DFT results

a-InGaZnO4 (low density, 4.75 g/cc), Zn atom (neighbours O at 1.93, 1.98, 2.04 and 2.09 Å; nearest metal Ga at 2.99 Å; 2.55 Å from the defect) at interstitial H (charge +1; as a hydroxyl; nearest metals Zn at 2.4 Å, In at 2.5 Å, Zn at 2.6 Å, Ga at 3.3 Å and Ga at 3.7 Å) by r2SCAN ΔSCF (remark: not checked against measurements; a learned potential made the glass; without the cell's charged background, about 0.2 eV higher per unit of positive charge) → EB(Zn 2p) − ⟨EB(Zn 2p, defect-free film)⟩ 0.01 eV